{"formula": "MgCu4Sn-type MgNi4Y", "xc": "r2SCAN meta-GGA", "avg. spin mag. moment per Ni (own + induced) [μ_B]": 0.13}
{"formula": "beryllium monosulfide (BeS)", "sg": "P63mc", "case": "valence-band holes", "xc": "HSE06 + SOC", "600 K Seebeck coefficient when doped to 1e+18 carriers per cubic centimeter [μV K⁻¹]": 658, "600 K Seebeck coefficient when doped to 1e+19 carriers per cubic centimeter [μV K⁻¹]": 461, "600 K Seebeck coefficient when doped to 1e+20 carriers per cubic centimeter [μV K⁻¹]": 274, "600 K Seebeck coefficient when doped to 1e+21 carriers per cubic centimeter [μV K⁻¹]": 118}
{"formula": "BFSe", "sg": "R3m", "xc": "r2SCAN+rVV10", "square root of the c-axis mean-square displacement (MSD) of B at 298 K [Å]": 0.146, "root mean square atomic displacement (B, ⊥ c, 298 K) [Å]": 0.093, "square root of the c-axis mean-square displacement (MSD) of Se at 298 K [Å]": 0.158, "root mean square atomic displacement (Se, ⊥ c, 298 K) [Å]": 0.075, "square root of the c-axis mean-square displacement (MSD) of F at 298 K [Å]": 0.144, "root mean square atomic displacement (F, ⊥ c, 298 K) [Å]": 0.162}
{"formula": "FeRh2", "sg": "Cmmm", "xc": "r2SCAN + SOC", "MAE density [MJ/m³]": 0.067, "magnetic anisotropy ΔE [meV per magnetic atom]": 0.017}
{"formula": "AuBa8Zn2", "sg": "C2/m", "case": "Mössbauer hyperfine parameters of 197Au", "xc": "r2SCAN meta-GGA", "Mössbauer quadrupole splitting of gold [mm/s]": -1.03, "EFG V_zz (Au) [×10²¹ V/m²]": -9.59, "asymmetry parameter of the electric field gradient at Au": 0.24}
{"formula": "BaCuSeTe2Y", "sg": "Cmcm", "case": "Te vacancy", "xc": "DD-RSH-CAM", "remark": "further charges may be stable", "E(+1/+2) - E_VBM [eV]": 0.98, "E_CBM - E(+1/+2) [eV]": 0.52, "E(0/+1) - E_VBM [eV]": 1.19, "E_CBM - E(0/+1) [eV]": 0.31}
{"formula": "AuF4Pb", "sg": "P-1", "case": "Mössbauer hyperfine parameters of 197Au", "xc": "r2SCAN+rVV10", "Mössbauer quadrupole splitting of gold [mm/s]": -0.70, "EFG V_zz (Au) [×10²¹ V/m²]": -6.22, "asymmetry parameter of the electric field gradient at Au": 0.60}
{"formula": "Ba6PdIn", "sg": "C2/m", "xc": "r2SCAN+rVV10", "In quadrupolar coupling constant C_Q (absolute value) [MHz]": 129, "highest NQR transition frequency for In [MHz]": 21.5}
{"formula": "4H SiC(0001)A/MgO2H2(0001) (P-3m1) interface", "xc": "r2SCAN+rVV10 with HSE06 band edges", "valence band offset (SiC relative to MgO2H2) [eV]": -1.26, "conduction band offset (SiC relative to MgO2H2) [eV]": -4.66}
{"formula": "Al2MnPt3", "sg": "Imma", "xc": "r2SCAN + SOC", "m_orb(Mn) for M ∥ a [μ_B]": 0.024, "Mn orbital moment for magnetization along the b axis [μ_B]": 0.026}
{"formula": "Au2Cu8Ni", "sg": "C2/m", "xc": "r2SCAN meta-GGA", "Au quadrupolar coupling constant C_Q (absolute value) [MHz]": 25.9, "highest NQR transition frequency for Au [MHz]": 13.1}
{"formula": "CuLaY2", "sg": "P4/mmm", "xc": "r2SCAN meta-GGA", "density of states at the Fermi energy [per eV per atom]": 1.13, "bare linear specific-heat coefficient γ_b [mJ/(mol K²)]": 10.68}
{"formula": "Fe5IrNi2", "sg": "I4/mmm", "xc": "r2SCAN meta-GGA", "EFG V_zz (Ni) [×10²¹ V/m²]": 2.45, "EFG V_zz (Ir) [×10²¹ V/m²]": -3.77, "asymmetry parameter of the electric field gradient at Ir": 0.00}
{"formula": "AgClHg", "sg": "Pmn21", "xc": "r2SCAN+rVV10", "EFG V_zz (Ag) [×10²¹ V/m²]": -1.46, "EFG V_zz (Hg) [×10²¹ V/m²]": -13.3, "asymmetry parameter of the electric field gradient at Hg": 0.43, "Hg quadrupolar coupling constant C_Q (absolute value) [MHz]": 124, "highest NQR transition frequency for Hg [MHz]": 63.9}
{"formula": "Au3Hf3Ir2", "sg": "P-62m", "case": "Mössbauer hyperfine parameters of 197Au", "xc": "r2SCAN meta-GGA", "Mössbauer quadrupole splitting of gold [mm/s]": 3.08, "EFG V_zz (Au) [×10²¹ V/m²]": 28.7, "asymmetry parameter of the electric field gradient at Au": 0.25}
{"formula": "ordered Sr0.75Ca0.25HfO3", "sg": "Pm", "case": "Fe atom occupying a Hf lattice site, 2c site (0.49, 0.25, 0.97), most favorable growth conditions for this defect", "xc": "r2SCAN with HSE06 band edges", "defect formation energy ΔH_D,q (q = +1, E_F = E_V) [eV]": -0.85, "defect formation energy ΔH_D,q (q = 0, E_F = E_V) [eV]": 1.00, "defect formation energy ΔH_D,q (q = -1, E_F = E_V) [eV]": 2.94, "defect formation energy ΔH_D,q (q = -2, E_F = E_V) [eV]": 7.11, "defect formation energy ΔH_D,q (q = -3, E_F = E_V) [eV]": 13.03}
{"formula": "VPt6Ag", "sg": "P4/mmm", "xc": "r2SCAN + SOC", "MAE density [MJ/m³]": -0.67, "magnetic anisotropy ΔE [meV per magnetic atom]": -0.51}
{"formula": "Ba2Pt2Sr", "sg": "P4/mbm", "xc": "r2SCAN meta-GGA", "EFG V_zz (Pt) [×10²¹ V/m²]": 2.30, "asymmetry parameter of the electric field gradient at Pt": 0.96}
{"formula": "AgBaGa2Ir", "sg": "P4/mmm", "xc": "r2SCAN meta-GGA", "Ir quadrupolar coupling constant C_Q (absolute value) [MHz]": 24.7, "highest NQR transition frequency for Ir [MHz]": 12.4}
{"formula": "Fe3Ni12Al", "sg": "P4/mmm", "xc": "r2SCAN + SOC", "MAE density [MJ/m³]": -0.10, "magnetic anisotropy ΔE [meV per magnetic atom]": -0.0079}
{"formula": "Ca2IrZnN", "sg": "P4/mmm", "xc": "r2SCAN meta-GGA", "EFG V_zz (Ir) [×10²¹ V/m²]": -44.5, "asymmetry parameter of the electric field gradient at Ir": 0.00}
{"formula": "Y4PtBi", "sg": "P21/m", "xc": "r2SCAN meta-GGA", "Y 4d partial density of states at the Fermi level per eV per Y atom": 0.51, "Pt 5d partial density of states at the Fermi level per eV per Pt atom": 0.074, "Bi 6s partial density of states at the Fermi level per eV per Bi atom": 0.011, "Bi 6p partial density of states at the Fermi level per eV per Bi atom": 0.081}
{"formula": "Ca2GaIn8", "sg": "P4/mmm", "xc": "r2SCAN meta-GGA", "hull distance [meV/atom]": 61}
{"formula": "CaIrO6Zr", "sg": "P-31c", "xc": "r2SCAN + SOC", "Ir orbital moment for magnetization along [0.18 0 1] [μ_B]": -0.030, "O orbital moment for magnetization along [0.18 0 1] [μ_B]": 0.011, "Ir orbital moment for magnetization along [120] [μ_B]": -0.020, "O orbital moment for magnetization along [120] [μ_B]": 0.012}
{"formula": "GeSb2Te4(0001) (R-3m)/KF(100) (Fm-3m) interface", "xc": "r2SCAN+rVV10 with HSE06 band edges", "remark": "this method missed its lab check", "conduction band offset (GeSb2Te4 relative to KF) [eV]": -4.78}
{"formula": "BiLuO3", "sg": "C2/c", "case": "Bi vacancy", "xc": "HSE06 hybrid DFT", "E(0/+1) - E_VBM [eV]": 1.09}
{"formula": "CSeY4", "sg": "C2/c", "xc": "r2SCAN meta-GGA", "EFG V_zz (C) [×10²¹ V/m²]": -0.41, "asymmetry parameter of the electric field gradient at C": 0.25, "EFG V_zz (Se) [×10²¹ V/m²]": -1.98, "asymmetry parameter of the electric field gradient at Se": 0.96}
{"formula": "BaCaSb2Sn", "sg": "Cmc21", "xc": "r2SCAN+rVV10", "root-mean-square displacement of tin atoms along a at 298 K [Å]": 0.149, "rms vibrational amplitude of Sn in the b direction at 298 K [Å]": 0.132, "square root of the c-axis mean-square displacement (MSD) of Sn at 298 K [Å]": 0.138, "root-mean-square displacement of antimony atoms along a at 298 K [Å]": 0.127, "rms vibrational amplitude of Sb in the b direction at 298 K [Å]": 0.133, "square root of the c-axis mean-square displacement (MSD) of Sb at 298 K [Å]": 0.151}
{"formula": "wurtzite zinc monoxide", "case": "Hf atom occupying a Zn lattice site", "xc": "r2SCAN with HSE06 band edges", "remark": "further charges may be stable", "E(0/+1) - E_VBM [eV]": 2.49}
{"formula": "FePd9Al2", "sg": "P4/mmm", "xc": "r2SCAN + SOC", "MAE density [MJ/m³]": -0.070, "magnetic anisotropy ΔE [meV per magnetic atom]": -0.076}
{"formula": "AuZn11Zr", "sg": "C2/m", "case": "Mössbauer hyperfine parameters of 197Au", "xc": "r2SCAN meta-GGA", "Mössbauer quadrupole splitting of gold [mm/s]": 0.99, "EFG V_zz (Au) [×10²¹ V/m²]": 8.43, "asymmetry parameter of the electric field gradient at Au": 0.81}
{"formula": "AuNiSb2", "sg": "P-3m1", "xc": "r2SCAN meta-GGA", "Au quadrupolar coupling constant C_Q (absolute value) [MHz]": 211, "highest NQR transition frequency for Au [MHz]": 106}